## tetragonal NbTiBa₂O₆ [P4/mmm]
MACE-MPA-0 (machine-learned potential) results
K_0: 156 GPa

## Ta2NbVN4 [Amm2]
SevenNet-0 (machine-learned potential) results
K_0: 341 GPa

## trigonal ordered Ga₀.₅Al₀.₅As₀.₅Sb₀.₅ [P3m1]
PET-OMat-S (machine-learned potential) results
K_0: 54 GPa

## ilmenite CdSnO3 [R-3]
PBE results
K_0: 128 GPa
experiment: CdSnO3 (phase not stated): bulk modulus 185 GPa